Simulation summary

Task: estimate the LDA on r2SCAN+rVV10 geometries result for a slab model of the tetragonal Hf₀.₅Zr₀.₅O₂ (101) surface (P42/nmc, free-standing, 6 cation layers) (indexed using lattice parameters 3.6, 3.6 and 5.2 Å, alternating planes of hafnium and zirconium, uptake of 2 H₂O per 45 Å² cell on each face) (remark: not checked against measurements).
Answer: energy relative to the bulk monoclinic (P21/c) phase and free H2O at 0 K 154.2 meV per cation and energy of the crystal that it was cut from relative to the bulk monoclinic (P21/c) phase 84.7 meV per cation

Task: estimate the r2SCAN on r2SCAN+rVV10 geometries result for an M-phase (P21/c) ZrO₂ (111) film with 5 layers of metal ions and vacuum on both sides (H₂O coverage of 4 per 49 Å² on each side) (remark: not checked against measurements).
Answer: energy relative to the bulk monoclinic (P21/c) phase and free H2O at 0 K -59.6 meV per cation

Q: What does PBEsol on r2SCAN+rVV10 geometries give for an M-phase (P21/c) HfO₂ (011) film with 8 layers of metal ions and vacuum on both sides (H₂O coverage of 1 per 37 Å² on each side) (remark: not checked against measurements)?
A: The energy relative to the bulk monoclinic (P21/c) phase and free H2O at 0 K is 202.7 meV per cation.